With DFT (PBE), we obtain for Ti₂GaN in P6₃/mmc, #194 a net magnetic moment μ of 0.00 μB per atom.
With r2SCAN meta-GGA, we obtain for Mg2Be2ZrN4 in R-3m a net magnetic moment μ of 0.00 μB per atom.